DFT results

[PBEsol, harmonic] orthorhombic CaVO3, element: O: O RMS thermal displacement per Cartesian direction at 298 K from PBEsol = 0.075 Å